{"formula": "m-Hf0.5Zr0.5O2 (-101) slab in vacuum (P21/c, 7 cation layers)", "case": "Hf planes alternating with Zr planes, no capping or adsorbates", "xc": "r²SCAN+rVV10", "remark": "not checked against measurements; the k-mesh can miss a band edge", "average ionization potential of the two surfaces [eV]": 6.75, "electron affinity averaged over both surfaces [eV]": 2.27, "calculated band gap (counting any surface states) [eV]": 4.48}
{"formula": "clean Mo(110)", "case": "triethylaluminium adsorbed on a full inhibitor layer of aniline (bound by aniline → C6H6N* + ½ H2; 2.6 per nm²), in-plane cell area 1.54 nm²", "xc": "optB88-vdW//r²SCAN+rVV10", "remark": "not checked against measurements", "molecular ΔE_ads (negative for binding) [eV]": -1.14}
{"formula": "bare TiN(100)", "case": "reaction MoOCl4 → MoOCl3* + Cl* at a full inhibitor layer of aniline (bound by aniline → C6H6N* + ½ H2; 4.5 per nm²), less one molecule per cell,, 1.78 nm² cell", "xc": "r²SCAN+rVV10", "transition-state Mo–Cl distance (reacting atoms) [Å]": 3.61, "transition-state Mo–Ti distance (reacting atoms) [Å]": 2.83, "transition-state Cl–Ti distance (reacting atoms) [Å]": 2.35}
{"formula": "In1 Li2 Rh1", "sg": "F-43m", "case": "at the r2SCAN equilibrium geometry", "xc": "r²SCAN", "resistivity–mean free path product, constant-λ approximation [×10⁻¹⁶ Ω m²]": 10.7}